Computed values

Compound; Symmetry; Theory; Remark; m_e* [m0]
C2SiZr; P3m1, trigonal; PW91; doubtful; 0.52